With HSE06 on r2SCAN+rVV10 geometries, we obtain for lanthanum- and hydrogen-doped tetragonal ZrO₂ (space group P42/nmc) with La on 6.25% of the cation sites and H on 3.12% of the anion sites (no applied stress, one SQS realization with cell contents Zr₃₀La₂O₆₂H₂) (remark: not checked against measurements) a computed bandgap (counting any defect levels) of 5.25 eV.
With rev-vdW-DF2 with spin-orbit coupling, we obtain for a MoS₂ 6-layer with stacking sequence AbA/BcB/AbA/CaC/AbA/BcB (anion positions in capital letters, lowest atomic plane first) (remark: not checked against measurements) a computed bandgap of 0.88 eV.
With HSE06 on r2SCAN+rVV10 geometries, we obtain for B4 AlN with 4.17% As occupancy of the anion site (stress-free Al₄₈N₄₆As₂ supercell, coherent polarization reversal via the layered hexagonal structure) a computed bandgap (at the transition state) of 3.46 eV.
With r²SCAN, we obtain for zb-Zn₀.₆₇Mg₀.₃₃O:Zr with Zr on 4.17% of cation sites and compensating cation vacancies on 4.17% (no applied stress, one SQS realization with cell contents Zn₂₈Mg₁₆Zr₂O₄₈) (remark: the same calculation in HSE06 missed its lab check) a computed bandgap (counting any defect levels) of 1.72 eV.
Calculations on zinc blende GaN co-doped with 16.7% Mg and 16.7% Ge on the cation sites (no applied stress, one SQS realization with cell contents Ga₃₂Mg₈Ge₈N₄₈) with LDA (remark: the same calculation in HSE06 missed its lab check) yield a computed bandgap (counting any defect levels) of 1.68 eV.
Calculations on wurtzite AlN co-doped with Ca (8.33% of cation sites) and Hf (8.33% of cation sites) ((0001) epitaxial film, +2% biaxial strain, alloy modeled by one Al₄₀Ca₄Hf₄N₄₈ SQS, polarization reversal of 48 formula units along the lowest path found without constraints) with HSE06 on r2SCAN+rVV10 geometries yield a computed bandgap (at the transition state) of 3.78 eV.
With HSE06 on r2SCAN+rVV10 geometries, we obtain for cation-codoped polar orthorhombic HfO₂ containing Al (3.12% of cation sites) and P (3.12% of cation sites) (no applied stress, Hf₃₀AlPO₆₄ quasirandom supercell (one configuration), homogeneous reversal via polar-spacer layer interchange) (remark: a more distorted form of the stress-free polar phase is lower; another path to the same state is lower) a computed bandgap (at the transition state) of 5.98 eV.
Calculations on wurtzite AlN co-doped with Zn (8.33% of cation sites) and Zr (8.33% of cation sites) ((0001) epitaxial film, 0% biaxial strain, alloy modeled by one Al₄₀Zn₄Zr₄N₄₈ SQS, polarization reversal of 48 formula units along the lowest path found without constraints) with HSE06 on r2SCAN+rVV10 geometries yield a computed bandgap (at the transition state) of 3.25 eV.
Calculations on the non-polar Pbcn phase of HfO₂ with 12.5% of the cations replaced by Al and 6.25% by Mo (no applied stress, one SQS realization with cell contents Hf₂₆Al₄Mo₂O₆₄) with LDA (remark: not checked against measurements) yield a computed bandgap (counting any defect levels) of 1.95 eV.
Calculations on Lu-doped polar orthorhombic HfO₂ (Pca2₁) with Lu on 6.25% of cation sites and charge-compensating vacancies on 1.56% of O sites ((001) thin film under +2% biaxial strain, one quasirandom Hf₃₀Lu₂O₆₃ supercell) with GGA-PBEsol (remark: not checked against measurements) yield a computed bandgap (counting any defect levels) of 3.45 eV.
Calculations on Ba-doped polar orthorhombic Hf₀.₅Zr₀.₅O₂ (Pca2₁) with Ba on 3.12% of cation sites and charge-compensating vacancies on 1.56% of O sites (Zr₁₆Hf₁₅BaO₆₃ SQS supercell, one configuration, matched to the polar phase's (001) plane at +3% biaxial strain, own lowest-energy orientation) with LDA (remark: not checked against measurements) yield a computed bandgap (counting any defect levels) of 3.76 eV.
Calculations on scandium- and hydrogen-doped tetragonal HfO₂ (space group P42/nmc) with Sc on 6.25% of the cation sites and H on 3.12% of the anion sites (no applied stress, one SQS realization with cell contents Hf₃₀Sc₂O₆₂H₂) with HSE (remark: not checked against measurements) yield a computed bandgap (counting any defect levels) of 6.00 eV.
With HSE06 on r2SCAN+rVV10 geometries, we obtain for polar o-ZrO₂ with 6.25% of the cations replaced by Sn (film orientation (001), biaxial strain -2%, one Zr₃₀Sn₂O₆₄ SQS, switching path: uniform, via tetragonal) a computed bandgap (at the transition state) of 5.53 eV.
With GGA-PBEsol, we obtain for Sr+Nb co-substituted HfO₂ with the tetragonal P42/nmc structure (cation-site fractions: 6.25% Sr, 12.5% Nb) (no applied stress, one SQS realization with cell contents Hf₂₆Nb₄Sr₂O₆₄) (remark: not checked against measurements; the tetragonal cell is distorted, and is tetragonal only on average) a computed bandgap (counting any defect levels) of 3.25 eV.
Calculations on antipolar orthorhombic (Pbca) HfO2 with N on 1.56% of the anion sites and H on 1.56% of the anion sites (fully relaxed Hf₃₂O₆₂NH supercell) with r2SCAN+rVV10 (remark: not checked against measurements) yield a computed bandgap (counting any defect levels) of 4.30 eV.
Calculations on PtSSe (S-Pt-Se upward) on PtSe₂, AbC BaC stacked heterobilayer (registry given bottom first, anions in caps, strained to a shared lattice constant a) with HSE06 on r2SCAN+rVV10 geometries (remark: not checked against measurements) yield a computed bandgap of 1.24 eV.
With LDA, we obtain for nitrogen- and chlorine-codoped monoclinic ZrO₂, space group P21/c, with N on 1.56% and Cl on 1.56% of anion sites (fully relaxed Zr₃₂O₆₂NCl supercell) (remark: not checked against measurements) a computed bandgap (counting any defect levels) of 3.43 eV.
Calculations on scandium- and hydrogen-doped tetragonal Hf₀.₅Zr₀.₅O₂ (space group P42/nmc) with Sc on 3.12% of the cation sites and H on 1.56% of the anion sites (no applied stress, one SQS realization with cell contents Zr₁₆Hf₁₅ScO₆₃H) with r²SCAN (remark: not checked against measurements) yield a computed bandgap (counting any defect levels) of 4.62 eV.
With LDA, we obtain for cation-codoped polar orthorhombic HfO₂ containing Al (9.38% of cation sites) and V (9.38% of cation sites) (no applied stress, one SQS realization with cell contents Hf₂₆Al₃V₃O₆₄) (remark: not checked against measurements) a computed bandgap (counting any defect levels) of 1.63 eV.
With HSE06 on r2SCAN+rVV10 geometries, we obtain for antipolar orthorhombic (Pbca) HfO₂ co-doped with 6.25 cat.% Mg and 6.25 cat.% W (no applied stress, one SQS realization with cell contents Hf₂₈Mg₂W₂O₆₄) (remark: not checked against measurements) a computed bandgap (counting any defect levels) of 3.95 eV.
With HSE06 on r2SCAN+rVV10 geometries, we obtain for cation-codoped polar orthorhombic HfO₂ containing Y (3.12% of cation sites) and P (3.12% of cation sites) (stress-free, single Hf₃₀YPO₆₄ special quasirandom structure, collective polarization reversal through the nonpolar tetragonal intermediate) a computed bandgap (at the transition state) of 6.02 eV.
With HSE06 on r2SCAN+rVV10 geometries, we obtain for Si-doped polar orthorhombic (Pca2_1) Hf₀.₅Zr₀.₅O₂ with Si on 6.25% of the cation sites and uncompensated vacancies on 1.56% of the O sites (no applied stress, Hf₁₅Zr₁₅Si₂O₆₃ quasirandom supercell (one configuration), homogeneous reversal via polar-spacer layer interchange) a computed bandgap (at the transition state) of 2.25 eV.
Calculations on CaTiO₃ perovskite, 1 Ca replaced by K and 1 Ti replaced by Ta, 8 formula units (single SQS, zero stress, space group P1) with DD-PBE0 on r2SCAN+rVV10 geometries (remark: not checked against measurements) yield a computed bandgap of 3.85 eV.
Calculations on antipolar Pbca-HfO₂ with 12.5% of the host cations replaced by yttrium and 3.12% of the oxygen sites left vacant to compensate (Hf₂₈Y₄O₆₂ SQS supercell, one configuration, matched to the polar phase's (001) plane at 0% biaxial strain, own lowest-energy orientation) with LDA (remark: not checked against measurements) yield a computed bandgap (counting any defect levels) of 3.84 eV.
With rev-vdW-DF2, we obtain for parallel bilayer CaCl₂ (CdI₂ prototype) in the eclipsed AA stacking AbC AbC (anion positions in capital letters, lowest atomic plane first) (remark: not checked against measurements) a computed bandgap of 5.44 eV.
Calculations on a bilayer of GaSe-type GaInS2 (S-In-Ga-S from the bottom) on GaSe in AbbA BaaB stacking (registry given bottom first, anions in caps, strained to a shared lattice constant a) with HSE06 on r2SCAN+rVV10 geometries (remark: not checked against measurements) yield a computed bandgap of 1.98 eV.
With HSE06 on r2SCAN+rVV10 geometries, we obtain for zinc blende Al₀.₆₇Sc₀.₃₃N co-doped with 2.08% Zn and 2.08% Ti on the cation sites (no applied stress, one SQS realization with cell contents Al₃₀Sc₁₆TiZnN₄₈) (remark: this method missed its lab check) a computed bandgap (counting any defect levels) of 3.50 eV.
With HSE06 on r2SCAN+rVV10 geometries, we obtain for Be-Hf co-doped h-BN-like AlN (12.5% Be, 12.5% Hf of cation sites), constrained to be planar (no applied stress, one SQS realization with cell contents Al₃₆Be₆Hf₆N₄₈) (remark: this method missed its lab check) a computed bandgap (counting any defect levels) of 2.59 eV.
With HSE06 on r2SCAN+rVV10 geometries, we obtain for ZB BeO containing 8.33% zinc (cation basis) (no applied stress, one SQS realization with cell contents Be₄₄Zn₄O₄₈) (remark: this method missed its lab check) a computed bandgap (counting any defect levels) of 7.40 eV.
Calculations on anatase TiO2 with 2 Nd for Ti and 1 O vacancy in 16 formula units (lowest arrangement found, stress-free, space group Pm) with LDA (remark: not checked against measurements; the anatase cell is partly reconstructed; functionals give different space groups; 4f levels left out) yield a computed bandgap of 2.10 eV.
With r²SCAN, we obtain for antipolar orthorhombic (Pbca) ZrO2 with Sr on 6.25% of the cation sites and Nb on 12.5% of the cation sites (stress-free, one quasi-random Zr26Nb4Sr2O64 cell) (remark: not checked against measurements) a computed bandgap (counting any defect levels) of 2.99 eV.
Calculations on a (111)-stacked superlattice of perovskite-structured BaTiO₃ and BaSnO₃ (2 + 2 cation planes per period, cell relaxed to zero stress, R-3m) with DD-PBE0 on r2SCAN+rVV10 geometries (remark: not checked against measurements; its symmetry isn't settled) yield a computed bandgap of 4.15 eV.